SnSbBS4 (P21) / r2SCAN / powder SHG coefficient 4.20 pm/V / largest nonlinear optical coefficient d with fundamental and second harmonic polarised in the same direction 7.54 pm/V / Miller coefficient 0.018 pm/V